[HSE06] Pb2SnF6 (Aem2, orthorhombic): theoretical energy band gap = 4.3 eV
[HSE06] Na2O2 (P-62m): theoretical energy band gap = 4.0 eV
[r2SCAN] YCu2 (Imma): theoretical energy band gap = 0.0 eV; vs experiment: band gap = 0 eV (a metal, no gap)
[HSE06] ErNbO4 (I4_1/amd, tetragonal) (remark: 4f levels left out): theoretical energy band gap = 5.8 eV
[HSE06] Y2Ti3O9 (Pna21): theoretical energy band gap = 3.9 eV
[GW (G0W0@HSE06)] Cs2CaSnH6 (P4mm, tetragonal), start: HSE06: theoretical energy band gap = 1.4 eV
[r²SCAN+rVV10] CoAlCrS4 (P3m1, trigonal): theoretical energy band gap = 0.0 eV
[optB86b-vdW] LiPaN2 (I4_1/amd, tetragonal): theoretical energy band gap = 1.8 eV
[HSE06] CdGeS3 (I-42d): theoretical energy band gap = 3.1 eV
[HSE06] LiBaIrH6 (R3m, rhombohedral): theoretical energy band gap = 4.5 eV
[DD-r²SCANH with spin-orbit coupling] NaAg2PS4 (I-42m, tetragonal): theoretical energy band gap = 3.3 eV
[HSE06] SbSeBr (Pnma, orthorhombic): theoretical energy band gap = 2.1 eV; vs experiment: band gap = 1.84 eV (SbSI type)
[HSE06] RbBrClF (Cm): theoretical energy band gap = 4.2 eV
[r2SCAN] AlRhO3 (R3c, rhombohedral): theoretical energy band gap = 2.1 eV
[HSE06] K2ZnO2 (I4/mmm): theoretical energy band gap = 3.5 eV
[HSE06] YAlSeO6 (P312, trigonal): theoretical energy band gap = 5.0 eV